DD-RSH-CAM run on sinoite (Si2ON2), Ni interstitial (remark: a lower state may be missing; less sure for a partly filled d or f shell; a charge may not be stable; the carriers may be the host's own; the host's gap may be too wide; this method missed its lab check) finished: (-2/-3) charge transition level below the CBM = 0.15 eV, (-3/-4) charge transition level above the VBM = 8.12 eV, (-3/-4) charge transition level below the CBM = 0.01 eV
PBE0-D3(BJ)//ωB97X-D3(BJ) run on vapor-phase ligand metathesis of Mo(CH3)3F3 with Al(CH3)3 giving Mo(CH3)4F2 and Al(CH3)2F (remark: not checked against measurements) finished: singlet TS enthalpy at 298 K with respect to the isolated reactants (step 2 of 2) = -72.9 kJ mol⁻¹
transition-state theory on ωB97M-V//r2SCAN+rVV10 run on α-quartz SiO2(0001) (9.7 geminal silanols nm⁻²), reaction O-H* + InMe3 → O-InMe2* + CH4 (first ligand exchange), lateral cell area of 1.44 nm² (remark: r2SCAN+rVV10 missed its lab check on barriers) finished: common logarithm of the barrier-crossing frequency per free site, in s⁻¹, from the gas at 1 Torr and 100 °C = 1.1, common logarithm of the barrier-crossing frequency per free site, in s⁻¹, from the gas at 1 Torr and 200 °C = 0.9, common logarithm of the barrier-crossing frequency per free site, in s⁻¹, from the gas at 1 Torr and 300 °C = 0.8, common logarithm of the barrier-crossing frequency per free site, in s⁻¹, from the gas at 1 Torr and 400 °C = 0.7, lg(k/s⁻¹), adsorbed state → TS, at 100 °C = 4.2, lg(k/s⁻¹), adsorbed state → TS, at 200 °C = 5.9
rev-vdW-DF2 run on reaction AlH2(iPr-amd)* → AlH(iPr-amd)* + H* on Al-terminated NiAl(100), iPr-amd: N,N'-diisopropylacetamidinate (remark: this method puts whole depositions too far uphill) finished: reaction energy E_rxn, non-interacting separate adsorbates = -0.15 eV
r2SCAN ΔSCF on HSE06 geometries run on nitrided GeO2/Ge(001), O atom (bonded to 2 Ge at 1.74 to 1.77 Å with an angle of 128°; 3.2 Å from the defect's centre; 0.6 Å into the amorphous GeO2 from the interface) at a Ge dangling bond (backed by three Ge) with added F (charge 0; 0.7 Å into the Ge from the interface) in a stack (remark: atoms' shifts narrowly missed their lab check; one small model of the interface) finished: O 1s CLS vs. the same atom with the defect absent = -0.14 eV
HSE06-D3(BJ)//r2SCAN+rVV10 run on GaF3(01-12) at its fivefold site, reaction Ga* + F* + SiH4(g) → GaH* + SiH3F(g) at a top Ga atom (originally bonded to 5 F), 2.01 nm² cell (remark: not checked against measurements; a state may be metastable) finished: energy change on ligand uptake = 0.12 eV
HISS run on an N vacancy with added 2 H near the interface of Al2O3 on GaN(0001), 0.9 Å into the GaN from interface 2, the N face, (000-1), of GaN against Al2O3 (remark: one site in one model; includes a wider rearrangement of the stack; the defect moves or rebonds away from this site; an unsure charge correction; the passivant doesn't stay bonded at the defect; not checked against measurements) finished: Eb relative to 2 isolated H atoms (Eb > 0 if bound), EF at the valence band maximum of GaN = 8.04 eV
hybrid DFT (HSE06) run on orthorhombic Sb2S3, Mo substitutional on Sb, Wyckoff position 4c, coordinated by 5 S at an average distance of 2.70 Å (remark: a charge may not be stable) finished: 0–0 transition energy for electron capture starting from charge state +1 = 1.19 eV, structural relaxation energy after a defect of charge +1 captures an electron = 0.33 eV, average phonon energy ⟨ħω⟩ for electron trapping at a defect of charge +1 = 33 meV, lower bound on the HR factor for electron capture at charge +1 = 10.0, classical barrier for nonradiative electron capture in the +1 charge state = 0.58 eV, emission peak energy for radiative electron capture in charge state +1 = 0.87 eV
r2SCAN+rVV10//rev-vdW-DF2 run on the reaction AlCl* → Al* + Cl* on Al/Rh-terminated RhAl(110) precovered with 5.9 Cl per nm², 1.01 nm² cell (remark: this method puts whole depositions too far uphill; an adsorbed state may be short-lived) finished: reaction energy E_rxn, non-interacting separate adsorbates = 1.45 eV
PBEsol on HSE06 geometries run on β-Ga2O3 in C2/m, Ca on Ga's site next to F on O's site, charge +1, spin 1/2, on the O site with 3 Ga at a mean 1.91 Å and the Ga site with 6 O at a mean 2.00 Å, about C1 symmetry, nucleus: Ca with 5 O at 2.13 to 2.31 Å and 1 F at 2.24 Å, part of the defect, 2.31 Å from the atom with the most spin finished: ⁴³Ca nuclear quadrupole coupling constant = 3.88 MHz, site spin magnetisation (Voronoi-cell integration) = -0.003 electrons
DFT (r2SCAN) run on amorphous 1:1:2 indium-gallium-zinc oxide, Zn atom (bonded to 4 O; 3.21 Å from the defect) at an O vacancy holding two H (charge 0; as two H on metals; the missing O was bonded to 2 In and 2 Zn; nearest metals Zn at 1.8 Å, In at 2.2 Å, In at 2.4 Å, Zn at 2.6 Å and Ga at 3.3 Å) (remark: such values missed their lab check; a learned potential made the glass) finished: C_Q(⁶⁷Zn) = -23.9 MHz, ηQ = 0.71
hybrid DFT (HSE06) run on polar orthorhombic (Pca21) Hf0.5Zr0.5O2 with Ga on 3.12% of the cation sites and P on 3.12% of the cation sites, stress-free, one quasi-random Hf15Zr15GaPO64 cell, single domain, axis 1 the long one and 3 along the polarization as counted from fluorite (remark: not checked against measurements) finished: piezoelectric charge coefficient (d33) = -1.6 pm/V, piezoelectric charge coefficient (d31) = -8.1 pm/V, piezoelectric charge coefficient (d32) = -2.7 pm/V, piezoelectric charge coefficient (d15) = -6.1 pm/V, piezoelectric charge coefficient (d24) = 7.1 pm/V, effective piezoelectric coefficient d33,f of a clamped film along c = -4.33 pm/V
optB88-vdW//rev-vdW-DF2 run on chd adsorbed on Mo(110) precovered with 3.6 PF3 per nm², 1.12 nm² cell, chd: 1,3-cyclohexadiene (remark: the same calculation in rev-vdW-DF2 missed its lab check on clean surfaces) finished: adsorbate binding energy (negative = attractive) = -2.57 eV, adsorption energy relative to that on the clean surface (positive = destabilized) = -0.13 eV
r2SCAN+rVV10 run on O3 adsorbed on InP(100)-(2×2), ending in P dimers with one H each, coverage 0.72 per nm², intact (remark: at best metastable, as a reacted form is lower in r2SCAN+rVV10; a bond of the surface opens) finished: Bader charge on the adsorbate (net, positive for electron loss) = -1.56 e, vacuum level shift ΔE_vac due to adsorption = 0.11 eV
r2SCAN+rVV10 run on β-Si3N4(0001) with surface densities of 6.0 nm⁻² for NH2 and 6.0 nm⁻² for NH, band of the bend of NH bonded to two Si (the 3rd highest in wavenumber of 4 such; one mode per cell) at the reacting site after the step N-H* + SiCl4 → N-SiCl3* + HCl, A_cell = 1.5 nm² (remark: such values missed their lab check in r2SCAN+rVV10; the product may have lower forms) finished: harm. freq. = 1176 1/cm, harmonic freq. (deuterated, H → D) = 1002 1/cm
harmonic transition-state theory on RPBE//rev-vdW-DF2 run on the reaction H2* + Cl* → HCl* + H* on Al-terminated Al3Ta(110) precovered with 8.6 Cl per nm², 1.4 nm² cell (remark: the surface itself rearranges; the layer rearranges into a lower form than its reference; the layer has a lower arrangement that the search missed; may include a further rebuilding of the surface) finished: log10 of the reverse rate constant in s⁻¹ at 300 °C, per site at unit coverages = -6.9
DFT (r2SCAN) run on IrSi in Pnma, S migration by the interstitial mechanism, on the way S takes a site of Si and pushes that atom out, at the highest saddle for diffusion within the (100) plane, S next to 3 Si and 2 Ir, host Si displaced off the lattice sites finished: lowest of the three local vibrational mode energies of S (host atoms fixed) = 31 meV, energy quantum of the second-highest of the three localised sulfur vibrations with the host held fixed = 38 meV, energy of the highest of the three local vibrational modes of S in a frozen host lattice = 56 meV
harmonic transition-state theory on r2SCAN+rVV10//rev-vdW-DF2 run on the reaction cyclo[CH2CH2CH2CH2CH2]* → cyclo[CH2CH2CH2CH2CH]* + H* on Mo/Si-terminated tetragonal MoSi2(110) (remark: the same calculation in rev-vdW-DF2 missed its lab check on barriers) finished: log10 kf(200 °C) in s⁻¹ = 2.1, log10 kf(300 °C) in s⁻¹ = 3.9, log10 kf(400 °C) in s⁻¹ = 5.1, log10 of the reverse rate constant in s⁻¹ at 300 °C, per site at unit coverages = 6.8, log10 of the probability of reaction per surface impingement from the gas at 300 °C = -6.6
ωB97M-V/SMD//B3LYP-D4 run on aqueous-phase Ga–O bond scission by HF2⁻ in the gallium silicate model cluster [Ga(OH)3-OSi(OH)3]⁻, 3 additional explicit waters, etchant concentration 1 mol/L, via initial coordination of the entering group to the metal (remark: this method missed its lab check; continuum solvation is poor at so high a charge; the metal has fewer neighbors than in many solids, so may react far more easily than its film; the metal may hold too few waters; ωB97M-V's barriers on metals are below measured ones; forms with a further bridge, which can be much lower, were left out) finished: in vacuo electronic energy contribution to the free energy of activation at 25 °C = 53.7 kJ mol⁻¹, contribution of implicit solvation to the free energy of activation at 25 °C = -4.9 kJ mol⁻¹, ZPE contribution to ΔG‡ at 25 °C = -8.4 kJ mol⁻¹, thermal enthalpy term in the activation free energy at 25 °C = 3.2 kJ mol⁻¹, entropic contribution (−TΔS‡) to the Gibbs free energy of activation at 25 °C = -7.5 kJ mol⁻¹
DFT (r2SCAN) run on zircon-type HfSiO4, K substitutional on Si finished: distance between K and its nearest neighbor O in the +3 charge state = 2.34 Å, K off-site displacement, q = +3 = 1.28 Å, distance between K and its nearest neighbor O in the +2 charge state = 2.30 Å, K off-site displacement, q = +2 = 1.47 Å, distance between K and its nearest neighbor O in the +1 charge state = 2.27 Å, K off-site displacement, q = +1 = 1.47 Å
B3LYP-D4/C-PCM run on the aqueous cleavage of the Ge-N bond of GeF3-NHGe(OH)3 (a cluster model of the oxidised surface of a nitride of Ge) by H3PO4, 3 further explicit waters, etchant at 1 mol/L, associative path (remark: this method missed its lab check) finished: Gibbs energy change at 25 °C on going from the structure at the foot of the ωB97M-V barrier to the one at its top = 57.4 kJ mol⁻¹
r2SCAN+rVV10 run on hydroxylated α-Al2O3(0001), with 15.3 bridging OH per nm², band of the antisymmetric N-C stretch of CH3 bonded to N (mixed with the bend of OH bonded to two Al; rock of CH3 bonded to N; one mode per cell) at the reacting site before the step O-H* + O-SiMe2(NMe2)* → (O)2SiMe2* + HNMe2 (earlier: SiMe2(NMe2)2 binds at O-H and loses NMe2 as HNMe2), 1.4 nm² cell finished: mean length of the bonds involved in the stretch = 1.456 Å, longitudinal interatomic force constant (Cartesian IFC) of the bond = 20.2 eV/Å², weight of the assigned motion in the band = 51 %
hybrid DFT (HSE06) run on wurtzite AlN, Ca–Ca complex (Ca(Al)–Ca(Al)), charge +1, spin 3/2, about C1 symmetry, nucleus: N with 2 Al at 1.85 to 1.86 Å and 2 Ca at 2.22 to 2.28 Å, with the most spin (remark: the ground state is unsure) finished: a_iso(¹⁴N) = 5.50 MHz, ¹⁴N anisotropic hyperfine constant b (A∥ = a + 2b) = 12.0 MHz, ¹⁴N NQCC = 6.10 MHz, quadrupolar asymmetry parameter ηQ = 0.30, site spin magnetisation (Voronoi-cell integration) = 0.792 electrons, spin-up minus spin-down s occupation in the atom's PAW sphere = 0.016 electrons
r2SCAN-D4//ωB97X-D3(BJ) run on oxidative addition reaction CoH(PF3)3 + NH3 → CoH2(NH2)(PF3)3 in the gas phase (remark: the same calculation in ωB97M-V missed its lab check on transition metals' reaction enthalpies; a species has a lower, rearranged form; the path may end in a higher isomer of the product; a species is a high-lying quintet, not what would really form) finished: 298 K reaction enthalpy = 294.8 kJ mol⁻¹
ωB97M-V//r2SCAN+rVV10 run on otherwise hydrogen-terminated diamond(111), reaction SiH3* → SiH3(g) (desorption of a radical) at a surface C atom, C-H at a neighbouring site, 0.88 nm² periodic surface cell (remark: not checked against measurements) finished: desorption energy, ΔE_des = 3.53 eV
HSE06 on r2SCAN+rVV10 geometries run on Zn/Ti co-substituted wurtzite GaN with cation-site fractions of 8.33% Zn and 8.33% Ti, (0001) film, +2% biaxial strain, one Ga40Zn4Ti4N48 SQS, lowest-barrier unconstrained switching path found, 48 f.u. (remark: not checked against measurements) finished: ΔEsw (switching barrier) = 88.3 meV per formula unit
DFT (r2SCAN) run on antipolar o-Hf0.5Zr0.5O2 (Pbca) with 3.12% anion-site N doping compensated by V_O on 1.56% of O sites, coherent with the (111) plane of the polar phase at -2% biaxial strain, in its own most stable orientation, one SQS supercell (Hf16Zr16O61N2) (remark: not checked against measurements) finished: calculated VBM–CBM gap (counting any defect levels) = 3.8 eV
RPBE//rev-vdW-DF2 run on surface step CH2* + O* → CH* + OH* on the (100) face of iridium (remark: not checked against measurements) finished: reaction energy E_rxn, non-interacting separate adsorbates = -0.79 eV
r2SCAN+rVV10 on rev-vdW-DF2 geometries run on bare w-ZnO(10-10), ordered monolayer of the carboxylic acid C11H5F17O2 (R-COOH → RCOO* + H*, R = 1H,1H,2H,2H-perfluorodecyl, H* on a surface anion), grafting density 2.98 molecules/nm², 1 per simulation cell (remark: not checked against measurements) finished: monolayer formation energy per molecule from the uncoated substrate and the vapor (negative values favorable) = -3.39 eV
r2SCAN-D4//ωB97X-D3(BJ) run on gas-phase dissociation PMe2(tBu) → PMe(tBu) + CH3 (remark: not checked against measurements) finished: bond dissociation energy D_0 = 2.82 eV
rev-vdW-DF2 run on CoI2 adsorbed on Co/Si-terminated CoSi2(110) (remark: this method missed its lab check on binding energies) finished: ΔG of adsorption at 200 °C and a pressure of 10 Pa, harmonic adsorbate model = -2.66 eV, ΔG of adsorption at 300 °C and a pressure of 10 Pa, harmonic adsorbate model = -2.38 eV, ΔG of adsorption at 400 °C and a pressure of 10 Pa, harmonic adsorbate model = -2.11 eV
HSE06 on r2SCAN geometries run on amorphous 1:4:1 indium-gallium-zinc oxide, O atom (of a hydroxyl; neighbours Ga at 1.87 Å (which has 4 O), Ga at 2.15 Å (5 O), In at 2.34 Å (6 O); H at 0.995 Å; 1.0 Å from the defect) at interstitial H (charge +1; as a hydroxyl; nearest metals Ga at 2.2 Å, Zn at 2.4 Å, Ga at 2.7 Å, In at 2.8 Å and In at 2.9 Å) (remark: such values missed their lab check; a learned potential made the glass; the sign means little, as η is near 1) finished: ¹⁷O QCC (C_Q) = 4.37 MHz, ηQ = 0.86